Calculations on CsCl-type ZrRu with PBE yield a DOS near E_F (about ±0.2 eV) of 0.300 states/eV per atom and an avg. Fermi velocity v_F of 6.796 10⁵ m/s. With r2SCAN, we obtain for Mn3WP2As2 in #6 (under biaxial strain of +3.6% in the (001) plane, other dimensions fixed) a DOS near E_F (about ±0.2 eV) of 0.477 states/eV per atom, a DOS spin polarization near E_F of -8.60 % and a highest spin moment of any atom of 2.859 Bohr magnetons. With r2SCAN, we obtain for TiTaSiGe in Pmmn (+1.2% biaxial strain in the (100) plane) a DOS near E_F (about ±0.2 eV) of 0.410 states/eV per atom, an E(ε) − E(0) of 3.128 meV/atom and a mean in-plane stress (negative in compression) of 2.731 GPa. Calculations on SrCaTa2O6 in I-42m (-1.5% biaxial strain in the (110) plane) with PBEsol yield a DOS near E_F (about ±0.2 eV) of 0.255 states/eV per atom, an E(ε) − E(0) of 8.574 meV/atom and a mean in-plane stress (negative in compression) of -7.532 GPa. With r2SCAN, we obtain for SmAgGa3 in #119 (fixed SmCuGa3 cell) a DOS near E_F (about ±0.2 eV) of 0.832 states/eV per atom, a DOS spin polarization near E_F of 66.44 % and a highest spin moment of any atom of 5.329 Bohr magnetons. With PBEsol, we obtain for ordered Hf0.4Ti0.6N in #12 (under biaxial strain of -2.4% in the (001) plane, other dimensions fixed) a DOS near E_F (about ±0.2 eV) of 0.376 states/eV per atom and a mean in-plane stress (negative in compression) of -18.70 GPa. With WC, we obtain for delafossite PtCoO2 (at a pressure of 6 GPa) (remark: doubtful) a DOS near E_F (about ±0.2 eV) of 0.151 states/eV per atom. With PBE, we obtain for ordered Hf0.25Ti0.75N in #12 (-3% biaxial strain parallel to (100)) a DOS near E_F (about ±0.2 eV) of 0.402 states/eV per atom, an E(ε) − E(0) of 30.48 meV/atom and a mean in-plane stress (negative in compression) of -16.55 GPa. Calculations on TiTaO4 in #65 with PBE+rVV10L yield a DOS near E_F (about ±0.2 eV) of 0.515 states/eV per atom, a DOS spin polarization near E_F of 49.66 % and a highest spin moment of any atom of 0.470 Bohr magnetons. Calculations on Co5Cu in #189 (+2.4% axial strain in the [1-100] direction) with WC yield a DOS near E_F (about ±0.2 eV) of 0.754 states/eV per atom, a DOS spin polarization near E_F of -58.40 % and a highest spin moment of any atom of 1.650 Bohr magnetons. Calculations on ordered W0.5Mo0.5N in #194 (+1% axial strain in the [1-100] direction) with PBEsol yield a DOS near E_F (about ±0.2 eV) of 0.357 states/eV per atom and a σ (uniaxial, tension positive) of 5.073 GPa. Calculations on InNbCSn in #156 (at a pressure of 0.5 GPa) with r2SCAN+rVV10 yield a DOS near E_F (about ±0.2 eV) of 0.428 states/eV per atom and an avg. Fermi velocity v_F of 3.797 10⁵ m/s. With PBE, we obtain for Zr4AlPb in #187 a DOS near E_F (about ±0.2 eV) of 0.828 states/eV per atom. Calculations on TaMoRu3Co3 in #6 with r2SCAN yield a DOS near E_F (about ±0.2 eV) of 0.773 states/eV per atom. With PBE, we obtain for MnVO4 in #65 a DOS near E_F (about ±0.2 eV) of 0.472 states/eV per atom, a DOS spin polarization near E_F of -30.63 % and a highest spin moment of any atom of 2.238 Bohr magnetons. Calculations on hcp niobium in #194 with LDA yield a DOS near E_F (about ±0.2 eV) of 1.316 states/eV per atom. Calculations on CoCu3 in P63/mmc with r2SCAN yield a DOS near E_F (about ±0.2 eV) of 0.680 states/eV per atom, a DOS spin polarization near E_F of -57.35 % and a highest spin moment of any atom of 1.822 Bohr magnetons. With LDA, we obtain for NdZnSbO in #129 (+0.75% biaxial strain parallel to (001)) a DOS near E_F (about ±0.2 eV) of 2.630 states/eV per atom, a DOS spin polarization near E_F of 95.96 %, a highest spin moment of any atom of 2.954 Bohr magnetons, an E(ε) − E(0) of 0.710 meV/atom and a mean in-plane stress (negative in compression) of 0.978 GPa. Calculations on Ga2AsCl in #31 (shear strain of +2.25% between the [001] and [010] directions) with LDA yield a DOS near E_F (about ±0.2 eV) of 0.059 states/eV per atom, an E(ε) − E(0) of 1.496 meV/atom and a shear stress component of 0.706 GPa. Calculations on CaPd2Si2 in #139 (at a pressure of 6 GPa) with LDA yield a DOS near E_F (about ±0.2 eV) of 0.532 states/eV per atom. Calculations on IrNiGeSi in #26 with PBEsol yield a DOS near E_F (about ±0.2 eV) of 0.348 states/eV per atom. Calculations on AlBP2 in #12 (at a pressure of 2 GPa) with rev-vdW-DF2 yield a DOS near E_F (about ±0.2 eV) of 0.250 states/eV per atom. Calculations on ZrMg3 in #221 (fixed ZrCd3 cell) with LDA yield a DOS near E_F (about ±0.2 eV) of 0.892 states/eV per atom and an avg. Fermi velocity v_F of 3.460 10⁵ m/s. Calculations on Ti2RuAl in #123 with PW91 yield a DOS near E_F (about ±0.2 eV) of 0.916 states/eV per atom and an avg. Fermi velocity v_F of 2.642 10⁵ m/s.